DFT results

compound, symmetry, case, method, remark, result
tantalum cluster (n = 4) on a monolayer MoSe₂ support, -, unreacted with the surface, HSE06+D3(BJ)//r2SCAN+rVV10, the same calculation in r2SCAN+rVV10 missed its lab check; rests on an intact structure that is metastable against reacting with the surface; the program warned about an electronic state; the flat form isn't level, ΔE(upright or heaped − flat-lying) -1.36 eV
Cu, Fm-3m, "solute Ge on the (111) surface, unreconstructed, with the A step (close-packed, with a square microfacet), on the vicinal (557) surface with terraces 12.4 Å wide, one Ge per 7.6 Å of step, with Ge as an adatom on the terrace, in an hcp hollow", PBEsol, not checked against measurements; on a coarse k-mesh, energy relative to the most stable adatom site on the terrace 0.00 eV
wurtzite GaN, -, "nearest-neighbor Li_{Ga}–P_{N} pair, in its lowest form at each charge", r²SCAN, not checked against measurements, "algebraically smallest eigenvalue of P_ij, the elastic dipole tensor, in the -2 charge state with E_F at the valence-band edge (positive if the crystal expands) 15.3 eV; intermediate principal double-force moment of the defect (elastic dipole, positive = expansive), charge -2, Fermi level at the top of the valence band 15.3 eV; maximum eigenvalue of the elastic dipole tensor P_ij for q = -2 and E_F = E_VBM (positive = expansive) 18.8 eV"
orthorhombic titanium disilicide (TiSi2), Fddd, K substitutional on Ti, PBEsol on r2SCAN geometries, not checked against measurements, solution energy of K relative to bulk K and bulk Ti 7.52 eV